harmonic transition-state theory on optB88-vdW//rev-vdW-DF2 gives the decomposition of adsorbed Rh(acac)(CO)$_{2}$ to adsorbed Rh(CO)$_{2}$ and adsorbed acetylacetonate on the (111) surface of rhodium (acac: acetylacetonate) (remark: the same calculation in rev-vdW-DF2 missed its lab check on barriers; the barrier may be too low, as DFT didn't follow the whole path; DFT didn't follow the whole path) a log10 of the forward rate coefficient in s⁻¹ at 200 °C of 3.1, a log10 of the forward rate coefficient in s⁻¹ at 300 °C of 4.9, a log10 of the forward rate coefficient in s⁻¹ at 400 °C of 6.2, a log10 of the reverse rate constant in s⁻¹ at 300 °C, per site at unit coverages of 8.4 and a log10 of the reaction probability per gas-surface collision at 300 °C of 0.0.
harmonic transition-state theory on r2SCAN+rVV10//rev-vdW-DF2 gives the reaction SiCl2N(CH3)2* → SiClN(CH3)2* + Cl* on Si-terminated PtSi(011) (axes b < a < c) (remark: the same calculation in rev-vdW-DF2 missed its lab check on barriers) a log10 of the forward rate coefficient in s⁻¹ at 200 °C of 6.4, a log10 of the forward rate coefficient in s⁻¹ at 300 °C of 7.6, a log10 of the forward rate coefficient in s⁻¹ at 400 °C of 8.5 and a log10 of the reverse rate constant in s⁻¹ at 300 °C, per site at unit coverages of 3.0.
harmonic transition-state theory on rev-vdW-DF2 gives H$_{2}$(ads) + I(ads) → HI(ads) + H(ads) on Si-terminated TaSi$_{2}$(10$\bar{1}$2) (remark: this method missed its lab check on barriers; the surface itself rearranges) a log10 of the forward rate constant in s⁻¹ at 200 °C, per site at unit coverages of -3.8, a log10 of the forward rate constant in s⁻¹ at 300 °C, per site at unit coverages of -1.5 and a log10 of the forward rate constant in s⁻¹ at 400 °C, per site at unit coverages of 0.2.
harmonic transition-state theory on rev-vdW-DF2 gives the reaction MoBr4* → MoBr3* + Br* on Si-terminated Mo3Si(110) (remark: this method missed its lab check on barriers; it probably has a faster way to split) a log10 of the forward rate coefficient in s⁻¹ at 200 °C of 11.0, a log10 of the forward rate coefficient in s⁻¹ at 300 °C of 11.3, a log10 of the forward rate coefficient in s⁻¹ at 400 °C of 11.6, a log10 of the reverse rate constant in s⁻¹ at 300 °C, per site at unit coverages of 5.5 and a log10 of the reaction probability per gas-surface collision at 300 °C of 0.0.
harmonic transition-state theory on r2SCAN+rVV10//rev-vdW-DF2 gives the MoCl$_{2}$* + H* → MoCl* + HCl* step on the (111) surface of Mo (remark: the same calculation in rev-vdW-DF2 missed its lab check on barriers; only an estimate, as no saddle converged; a reactant or product has no intact minimum) a log10 of the forward rate constant in s⁻¹ at 200 °C, per site at unit coverages of -22.7, a log10 of the forward rate constant in s⁻¹ at 300 °C, per site at unit coverages of -16.3 and a log10 of the forward rate constant in s⁻¹ at 400 °C, per site at unit coverages of -11.9.
harmonic transition-state theory on rev-vdW-DF2 gives CHNC(CH$_{3}$)NC* → CH$_{3}$C(N)NC* + CH* on Ir(111) (remark: this method missed its lab check on barriers) a log10 of the forward rate coefficient in s⁻¹ at 200 °C of -2.0, a log10 of the forward rate coefficient in s⁻¹ at 300 °C of 0.8, a log10 of the forward rate coefficient in s⁻¹ at 400 °C of 2.7 and a log10 of the reverse rate constant in s⁻¹ at 300 °C, per site at unit coverages of 0.6.
harmonic transition-state theory on RPBE//rev-vdW-DF2 predicts that the fragmentation of adsorbed Al(CH$_{3}$)I$_{2}$ into AlI$_{2}$ and CH$_{3}$ adspecies on Al-terminated Al$_{3}$Ti(110) has a log10 of the forward rate coefficient in s⁻¹ at 200 °C of 8.6, a log10 of the forward rate coefficient in s⁻¹ at 300 °C of 9.2, a log10 of the forward rate coefficient in s⁻¹ at 400 °C of 9.6, a log10 of the reverse rate constant in s⁻¹ at 300 °C, per site at unit coverages of 9.8 and a log10 of the reaction probability per gas-surface collision at 300 °C of -0.2.
harmonic transition-state theory on rev-vdW-DF2 gives CH$_{3}$(ads) → CH$_{2}$(ads) + H(ads) on Si-terminated CoSi$_{2}$(111) (remark: this method missed its lab check on barriers) a log10 of the forward rate coefficient in s⁻¹ at 200 °C of 6.0, a log10 of the forward rate coefficient in s⁻¹ at 300 °C of 7.1, a log10 of the forward rate coefficient in s⁻¹ at 400 °C of 7.9 and a log10 of the reverse rate constant in s⁻¹ at 300 °C, per site at unit coverages of 9.5.
harmonic transition-state theory on optB88-vdW//rev-vdW-DF2 predicts that CH$_{3}$CH$_{2}$I(a) → CH$_{2}$CH$_{2}$I(a) + H(a) on the Ni(111) facet (remark: the same calculation in rev-vdW-DF2 missed its lab check on barriers; further bonds break past the saddle) has a log10 of the forward rate coefficient in s⁻¹ at 200 °C of 3.6, a log10 of the forward rate coefficient in s⁻¹ at 300 °C of 5.2, a log10 of the forward rate coefficient in s⁻¹ at 400 °C of 6.3, a log10 of the reverse rate constant in s⁻¹ at 300 °C, per site at unit coverages of 12.1 and a log10 of the reaction probability per gas-surface collision at 300 °C of -1.5.
harmonic transition-state theory on optB88-vdW//rev-vdW-DF2 gives the reaction Al(CH3)2Cl2* + Rh(PF3)2* → Rh(CH3)(PF3)2* + Al(CH3)Cl2* on Al/Rh-terminated RhAl(110) (remark: the same calculation in rev-vdW-DF2 missed its lab check on barriers) a log10 of the forward rate constant in s⁻¹ at 200 °C, per site at unit coverages of -3.4, a log10 of the forward rate constant in s⁻¹ at 300 °C, per site at unit coverages of -0.6, a log10 of the forward rate constant in s⁻¹ at 400 °C, per site at unit coverages of 1.3 and a log10 of the reverse rate constant in s⁻¹ at 300 °C, per site at unit coverages of 1.7.
harmonic transition-state theory on rev-vdW-DF2 gives SiHCH$_{3}$* → CH$_{3}$* + SiH* on W(110) (remark: this method missed its lab check on barriers) a log10 of the forward rate coefficient in s⁻¹ at 200 °C of 0.9, a log10 of the forward rate coefficient in s⁻¹ at 300 °C of 2.9, a log10 of the forward rate coefficient in s⁻¹ at 400 °C of 4.3 and a log10 of the reverse rate constant in s⁻¹ at 300 °C, per site at unit coverages of 2.7.
harmonic transition-state theory on optB88-vdW//rev-vdW-DF2 predicts that CH$_{3}$CHC(a) → CH$_{2}$CHC(a) + H(a) on the Co(0001) facet (remark: the same calculation in rev-vdW-DF2 missed its lab check on barriers) has a log10 of the forward rate coefficient in s⁻¹ at 200 °C of 4.0, a log10 of the forward rate coefficient in s⁻¹ at 300 °C of 5.5, a log10 of the forward rate coefficient in s⁻¹ at 400 °C of 6.6 and a log10 of the reverse rate constant in s⁻¹ at 300 °C, per site at unit coverages of 6.1.
harmonic transition-state theory on RPBE//rev-vdW-DF2 gives the reaction Ru(cymene)(tmm)* → Ru(CH2C(CH)CH2)(cymene)* + H* on Ru(0001) precovered with 5.0 H per nm² (1.59 nm² cell, cymene: p-cymene, tmm: trimethylenemethane) (remark: the search may have missed a lower arrangement of the layer; may be too fast, as any rise to the separated fragments isn't counted; the reactant is unbound in this method, so this means little) a log10 of the forward rate coefficient in s⁻¹ at 200 °C of 13.0, a log10 of the forward rate coefficient in s⁻¹ at 300 °C of 13.1 and a log10 of the forward rate coefficient in s⁻¹ at 400 °C of 13.1.
harmonic transition-state theory on rev-vdW-DF2 gives the surface reaction CH$_{2}$OH_ads → HCHO_ads + H_ads on C54-type TiSi$_{2}$(131) terminated by both Si and Ti atoms (axis convention a < b < c) (remark: this method missed its lab check on barriers) a log10 of the forward rate coefficient in s⁻¹ at 200 °C of 8.7, a log10 of the forward rate coefficient in s⁻¹ at 300 °C of 9.3, a log10 of the forward rate coefficient in s⁻¹ at 400 °C of 9.8 and a log10 of the reverse rate constant in s⁻¹ at 300 °C, per site at unit coverages of 2.9.
harmonic transition-state theory on rev-vdW-DF2 gives the reaction H2* + O* → OH* + H* on Si-terminated hexagonal MoSi2(10-11) (remark: this method missed its lab check on barriers) a log10 of the forward rate constant in s⁻¹ at 200 °C, per site at unit coverages of 1.8, a log10 of the forward rate constant in s⁻¹ at 300 °C, per site at unit coverages of 3.1, a log10 of the forward rate constant in s⁻¹ at 400 °C, per site at unit coverages of 4.0 and a log10 of the reverse rate constant in s⁻¹ at 300 °C, per site at unit coverages of 2.8.
harmonic transition-state theory on r2SCAN+rVV10//rev-vdW-DF2 gives the reaction CH3CH* → CH2CH* + H* on Al-terminated RuAl(100) (remark: the same calculation in rev-vdW-DF2 missed its lab check on barriers) a log10 of the forward rate coefficient in s⁻¹ at 200 °C of 4.2, a log10 of the forward rate coefficient in s⁻¹ at 300 °C of 5.7, a log10 of the forward rate coefficient in s⁻¹ at 400 °C of 6.8 and a log10 of the reverse rate constant in s⁻¹ at 300 °C, per site at unit coverages of 6.2.